Computed values

Calculations on the recoil ejection of In from the surface of reconstructed OH-terminated a-InGaZnO4 surface (In atom 2.19 Å below the topmost atom, with 6 In-O bonds to the surface, recoil along the outward surface normal, 1.16 nm² cell, 0 K) with r2SCAN molecular dynamics (remark: not checked against measurements; a learned potential made the glass) yield a kinetic energy left in the outward centre-of-mass motion of In(OH)3 once free of the surface, estimated for a recoil of 10.87 eV of 0.73 eV, a kinetic energy left in the outward centre-of-mass motion of In(OH)3 once free of the surface, estimated for a recoil of 12.14 eV of 1.71 eV and a kinetic energy left in the outward centre-of-mass motion of In(OH)2 once free of the surface, estimated for a recoil of 17.65 eV of 5.84 eV.